{"formula": "cubic K₃WS₄", "sg": "I4̄3m, No. 217", "case": "V(W)×, 32-atom cell", "xc": "r2SCAN+SOC", "remark": "doubtful: the average over energy may be far from the value at the Fermi level itself, and can even change the other way", "DOS within ~0.4 eV of EF [states/eV per atom]": 0.412}